First-principles data

## tetragonal AlZn$_2$MgCa in I-4m2, no. 119, neutral Mg self-interstitial, 25-atom simulation cell
PBEsol results
D(E) averaged from about 0.4 eV below to about 0.4 eV above E$_F$: 0.436 states/eV per atom

## hexagonal Pb$_3$Zr$_5$Se in P6$_3$/mcm, no. 193, neutral Pb self-interstitial, 36-atom simulation cell
r2SCAN results
D(E) averaged from about 0.4 eV below to about 0.4 eV above E$_F$: 0.467 states/eV per atom

## orthorhombic IrMg$_2$Ca in Cmcm, no. 63, In at the Mg position, 1-in-16 replacement
optB88-vdW results
D(E) averaged from about 0.4 eV below to about 0.4 eV above E$_F$: 0.443 states/eV per atom

## ZrRh3B in Pm-3m, Pd substituting for Rh, 1 in 24
PBEsol results
computed energy gap between occupied and unoccupied states: 0.000 eV

## Mg2Sc2Au2AgZn in P-4m2, neutral Au-on-Zn antisite, 32-atom cell, from the pure elements
PET-MAD-S 1.6 (machine-learned potential) results
formation enthalpy: -0.81 eV

## Ba4Bi2S in C2/m, (010) surface, 9.6 Å film
r2SCAN results
E$_{vac}$ − E$_{CBM}$: 1.83 eV

## tetragonal Ir$_3$HfSc$_2$ in P4/mmm, no. 123, (110) surface plane, film thickness 6.6 Å
PET-MAD-S 1.6 (machine-learned potential) results
surface energy per unit area: 2.05 J m-2

## monoclinic Pt$_5$Rh$_2$Mo$_2$ in C2/m, no. 12, (100) surface plane, film thickness 16.5 Å
HSE06 results
WF: 5.01 eV

## tetragonal Au$_6$CaGe$_2$ in P4/mmm, no. 123, neutral Ca self-interstitial, 36-atom simulation cell, with respect to the elemental phases
N12 results
remark: doubtful: it includes the strain energy of another functional's geometry
formation enthalpy: 0.15 eV

## rhombohedral Ga$_6$InN$_7$ in R3, no. 146, neutral N self-interstitial, 28-atom simulation cell
WC results
total magnetization of the cell: 1.009 μB
max. atomic spin moment m$_s$: 0.159 μB

## Bi2S2Se in Immm, (010) surface, 8.3 Å film
N12-SX results
IP: 5.55 eV

## Ag2TeO3 in P21/c, (001) surface, 7.2 Å film
HSE06 results
computed electronic band gap: 2.84 eV

## orthorhombic Al$_2$Mn in Fddd, no. 70
PBEsol+SOC results
magnetization M: 0.33 μ_B/atom

## tetragonal RuMoHf$_2$ in P4/mmm, no. 123, Ni at the Ru position, 1-in-8 replacement
PBEsol results
D(E) averaged from about 0.4 eV below to about 0.4 eV above E$_F$: 0.853 states/eV per atom

## rhombohedral RhKSe$_2$ in R-3m, no. 166, Sr at the K position, 1-in-7 replacement
r2SCAN results
a: 3.889 Å
c-axis length: 20.80 Å
average distance from the dopant site to its 6 nearest neighbors: 3.152 Å
relative change in volume per atom: -0.782 %

## cubic MnTa in Pm-3m, no. 221, (110) surface plane, film thickness 10.7 Å
optPBE-vdW results
remark: doubtful: it includes the strain energy of another functional's geometry
surface energy per unit area: 3.02 J m-2